{"formula": "MgRaPH", "sg": "No. 156", "case": "under biaxial strain of +1% in the (0001) plane, other dimensions fixed", "xc": "HSEsol", "remark": "without LO-TO splitting", "top zone-centre optical mode [cm-1]": 986}
{"formula": "CoZr2Si2", "sg": "No. 71", "xc": "PBEsol", "remark": "without LO-TO splitting", "top zone-centre optical mode [cm-1]": 419}
{"formula": "magnesium indium telluride (MgIn2Te4)", "sg": "No. 111", "xc": "HSE06", "remark": "without LO-TO splitting", "top zone-centre optical mode [cm-1]": 258}
{"formula": "Au2ZnSiSe2S2", "sg": "C2", "xc": "HSE06", "remark": "doubtful: it relaxed to a cell whose proportions differ from the given one's by over 8%; without LO-TO splitting", "top zone-centre optical mode [cm-1]": 521}
{"formula": "Pb3Pt5", "sg": "No. 65", "xc": "r2SCAN", "remark": "without LO-TO splitting", "top zone-centre optical mode [cm-1]": 142}
{"formula": "ordered In1.5Al0.5S3", "sg": "No. 8", "case": "in the unit cell of In3AlSe6", "xc": "rVV10", "remark": "without LO-TO splitting", "top zone-centre optical mode [cm-1]": 504}
{"formula": "Al2Co3Mg", "sg": "No. 123", "xc": "PET-OMat-S (machine-learned potential)", "remark": "without LO-TO splitting", "top zone-centre optical mode [cm-1]": 381}
{"formula": "ScB4N5", "sg": "No. 119", "case": "in the unit cell of AlB4N5", "xc": "SevenNet-l3i5 (machine-learned potential)", "remark": "without LO-TO splitting", "top zone-centre optical mode [cm-1]": 1140}